## slab model of the orthorhombic Pca21 HfO2 (100) surface (free-standing, 6 cation layers), polar axis [001], F-substituted surfaces, 2 O per 25 Å² on each face exchanged for 2 F apiece
one-shot HSE06 on r²SCAN+rVV10 orbitals and geometries results
remark: not checked against measurements; the bare film is only metastable
substitution energy per O replaced with 2 F, relative to the clean slab, with HF as reactant and H2O as by-product (negative if exothermic): -2.055 eV
ionisation energy change ΔIE from the bare film (bulk band-edge reference, two-face average): 1.42 eV

## slab model of the orthorhombic Pca21 Hf0.5Zr0.5O2 (011) surface (free-standing, 8 cation layers), polar axis c, Hf and Zr in alternate planes, with 1 × (O replaced by N on the positive face and H⁺ added on the negative face) per 37 Å² cell
HSE06 on r²SCAN+rVV10 geometries results
remark: not checked against measurements; the bare film is only metastable
formation energy per surface charge pair from the bare film and NH3, with H2O as byproduct (negative values are favorable): 0.484 eV

## isolated slab with 6 metal-atom layers built from bulk antipolar Pbca ZrO2 in the (100) orientation, indexing cell 10.1 Å × 5.3 Å × 5.1 Å, H2O uptake of 1 per 27 Å² per side
LDA on r²SCAN+rVV10 geometries results
remark: the same calculation in r2SCAN+rVV10 missed its lab check; the bare film is only metastable
ΔE per adsorbed H2O with respect to the clean film (negative when adsorption is favored): -2.127 eV

## freestanding ZnO thin film with (0001) orientation and 6 cation layers derived from the wurtzite structure (P63mc), 4 H⁺ on the negative surface balanced by as many OH⁻ on the positive surface, adsorbed in a 36 Å² (2×2) cell
LDA on r²SCAN+rVV10 geometries results
remark: not checked against measurements; unsure, as the film's gap is nearly or fully closed in r2SCAN+rVV10; without spin, though a triplet is lower in r2SCAN+rVV10; includes the effect of the field from its faces' net charge; the bare film is only metastable
ΔE_rxn per pair of charges added to the faces (clean-slab reference, H2O consumed, exothermic if negative): -0.704 eV